DFT results

Compound & Symmetry & Case & Theory & Remark & Result \\
\hline
WMoSTe3 & P3m1 & neutral S-on-Te antisite (site 1 of 3), under +2.4% of biaxial strain in the (0001) plane (on the ordered crystal's own axes), 24-atom cell, from the pure elements & TPSS & doubtful: it includes the strain energy of another functional's geometry & E_f -0.92 eV \\
Al3Ga2Sb4As & Cm & neutral antimony-on-aluminum antisite (Sb_Al) (site 2 of 3), 30-atom cell, from the pure elements & SevenNet-0 (machine-learned potential) & - & E_f 1.05 eV \\
vulcanite CuTe & Pmmn & sheet, 1 layer & r2SCAN+D3(BJ) & - & cleavage energy E_cl 0.46 J/m^2 \\
ZnMgO2 & R-3m & (11-20) face, 4.6 Å film & MACE-MPA-0 (machine-learned potential) & - & specific surface energy 1.79 J/m^2 \\
Bi2Sb2Se3Te3 & Pm & sheet, 1 layer & PBE+rVV10L & doubtful & EA 4.38 eV \\
Al4Ga4P3N5 & I-42m & - & PW91 & doubtful: it includes the strain energy of another functional's geometry & ΔE_f -0.69 eV per atom \\
CoNiAsSb & P3m1 & - & PBE & - & calculated VBM–CBM gap 0.00 eV \\
PbF2 & R-3m & Se substituting for F, under -3% of biaxial strain in the (111) plane, 1 in 16 & r2SCAN+rVV10 & - & total magnetization of the cell 1 Bohr magnetons; largest single-site spin moment (m_max) 0.366 Bohr magnetons \\
LiNa3H4 & Pm-3m & - & r²SCAN & - & ⟨ε_∞⟩ 3.013 \\
AlGaN2 & P3m1 & lead-for-gallium substitution (Pb_Ga) (site 1 of 2), 1 in 8 & r²SCAN & - & lattice parameter a 3.175 Å; c-axis length 10.35 Å; mean dopant–neighbour distance over the 4 closest atoms 2.221 Å; volume change per atom 3.733 % \\
B2CTe & P3m1 & two-dimensional structure, 1 layer & LDA & doubtful & workfunction 3.31 eV \\
delta′-niobium mononitride & - & - & PW91 & - & DOS near E_F (about ±0.4 eV) 0.216 states/eV per atom \\